Computed values

Formula, Theory, Remark, "cv (harmonic, 500 K) [kJ/(kg K)]", "cv (harmonic, 600 K) [kJ/(kg K)]"
amorphous Ge25In20As6Se49, r2SCAN+rVV10, a learned potential made the glass, 0.291, 0.293